Q: What does r²SCAN+rVV10 give for TiRa$_{3}$S$_{5}$ (space group I4/mcm)?
A: The magnetic moment is 0.0 μB/atom.

Task: estimate the r²SCAN result for PtYSi (space group P$\bar{6}$2m).
Answer: magnetic moment 0.0 μB/atom

Q: What does r²SCAN+rVV10 give for LaTlTe$_{2}$ (space group P4/mmm)?
A: The magnetic moment is 0.0 μB/atom.

Task: estimate the r²SCAN+rVV10 result for TlAgZn3Te5 (space group P1).
Answer: magnetic moment 0.0 μB/atom

Q: What does r²SCAN give for NiScSi (space group P$\bar{6}$2m)?
A: The magnetic moment is 0.0 μB/atom.

Q: What does GGA-PBE give for lithium niobate-type magnesium titanate?
A: The magnetic moment is 0.0 μB/atom.

Q: What does r²SCAN give for neptunium trioxide (space group Pnma)?
A: The magnetic moment is 0.0 μB/atom.

Q: What does r²SCAN+rVV10 give for cesium lead chloride (space group Fddd)?
A: The magnetic moment is 0.0 μB/atom.

Task: estimate the r²SCAN result for Ni$_{2}$Hf$_{3}$Si$_{3}$ (space group Cmcm).
Answer: magnetic moment 0.0 μB/atom

Q: What does r²SCAN give for MgNaCsI$_{4}$ (space group I222)?
A: The magnetic moment is 0.0 μB/atom.

Q: What does GGA-PBE give for PtSrGe (space group P6$_{3}$/mmc)?
A: The magnetic moment is 0.0 μB/atom.

Task: estimate the GGA-PBE result for Mn$_{4}$RbS$_{4}$Cl (space group Cmmm).
Answer: magnetic moment 0.0 μB/atom

Task: estimate the GGA-PBE result for Na3SbTe4 (space group P-43m).
Answer: magnetic moment 0.0 μB/atom

Q: What does GGA-PBEsol give for molybdenum dioxide (space group Imm2)?
A: The magnetic moment is 0.0 μB/atom.

Task: estimate the r²SCAN result for TlMoF4 (space group Immm).
Answer: magnetic moment 0.0 μB/atom

Q: What does r²SCAN+U give for sodium tetratungstate (space group I4/mmm)?
A: The magnetic moment is 0.0 μB/atom.

Task: estimate the r²SCAN result for KF$_{3}$ (space group I4$_{1}$/amd).
Answer: magnetic moment 0.0 μB/atom

Task: estimate the r²SCAN result for MgEu$_{4}$LiN$_{2}$ (space group R$\bar{3}$m).
Answer: magnetic moment 3.7 μB/atom

Task: estimate the GGA-PBE result for USb (space group R-3m).
Answer: magnetic moment 0.0 μB/atom

Task: estimate the r²SCAN+rVV10 result for Nb$_{2}$O$_{2}$BrF$_{5}$ (space group P1).
Answer: magnetic moment 0.0 μB/atom

Task: estimate the GGA-PBEsol result for ZnCuScEr (space group P4/nmm) (remark: 4f moments left out).
Answer: magnetic moment 0.0 μB/atom

Q: What does r²SCAN+U give for WRuKO$_{6}$ (space group Ima2)?
A: The magnetic moment is 0.0 μB/atom.

Q: What does r²SCAN+rVV10 give for CaGe2Cl4 (space group P-3m1)?
A: The magnetic moment is 0.0 μB/atom.

Task: estimate the GGA-PBE result for chalcopyrite silver gallium selenide.
Answer: magnetic moment 0.0 μB/atom